First-principles data

At the DFT-PBEsol level, MgPtZnIn [F-43m] shows a lowest optical phonon frequency at Γ (imaginary shown as negative) of 75.58 cm^-1.
At the PET-MAD-S 1.6 (machine-learned potential) level, tetragonal LaPbS2F [P4/nmm] shows a formation energy per atom of -2.09 eV atom⁻¹.
At the hybrid DFT (HSE06) level, Co4Ni2Pt3 [C2/m] shows a cell volume per atom of 13.4 Å^3/atom.
According to DFT-PBEsol, rhombohedral ordered Mg0.2Cd0.4Hg0.4Te [R3m] (+2% biaxial strain in the (0001) plane) (remark: without LO-TO splitting) has an ω_max(Γ) of 249 cm^-1.
At the HSE12 level, tetragonal Pd3NiRu4Si4 [I-42m] (remark: doubtful) shows a cell volume per atom of 13.6 Å^3/atom.
According to PET-OMat-S+D3(BJ) (machine-learned potential), ZB GaAs (+2.4% uniaxial strain along [111]) has a lowest optical phonon frequency at Γ (imaginary shown as negative) of 253.8 cm^-1.
According to hybrid DFT (HSE06), orthorhombic InLaOSe2 [Aem2] has a cell volume per atom of 23.1 Å^3/atom.
According to rigid-ion Morse (force field), rhombohedral ordered Mg0.5Zn0.5GeO3 [R3] has a Voigt–Reuss–Hill shear modulus of 89.70 GPa, a Young's modulus (Voigt–Reuss–Hill average) of 232.4 GPa, a maximum zone-centre phonon frequency ω_max of the modelled cell of 865.0 cm^-1, a polycrystalline Poisson's ratio ν (Hill average) of 0.295, a longitudinal sound velocity v_l (polycrystalline) of 7.433 km/s and an aggregate shear-wave velocity V_S of 4.005 km/s.
At the DFT-PBEsol level, WCl3 [R-3c] (remark: doubtful: a missing or small moment may come from starting with too little spin, or none) shows a density of states N(E) averaged over approximately E_F ± 0.2 eV of 0.771 states/eV per atom.
According to HISS+SOC, monoclinic Be2Si2BiSb3 [C2] has an orientationally averaged effective hole mass (harmonic average) of 0.169 m_0 and a ΔH_mix relative to BeSiSb2 (I-42d) and BeSiBi2 (I-42d) of 1.510 meV atom⁻¹.
According to PET-OMAD-S (machine-learned potential), rhombohedral ordered Sn0.25Ge0.75S0.5Se0.5 [R3m] (at 1.5 GPa) has a lowest optical phonon frequency at Γ (imaginary shown as negative) of 46.66 cm^-1.
According to hybrid DFT (HSE06), orthorhombic InZnAgZr [Cmm2] has a cell volume per atom of 19.0 Å^3/atom.